r2SCAN+SOC run on rock-salt HgSe (Fm-3m) finished: density of states within about 0.4 eV of the Fermi level = 0.432 states/eV per atom
HISS+SOC run on trigonal In4Al2As3Bi3 (P3m1), using the In4Al2As3Sb3 cell parameters finished: calculated smallest direct gap = 0.159 eV
PBEsol run on tetragonal Pt3Zn (I4/mmm) finished: lowest optical phonon at the zone centre (negative if imaginary) = 89.19 cm⁻¹
MS-PBEl run on HfTiNbC3 (I4mm) finished: volume = 11.3 Å³/atom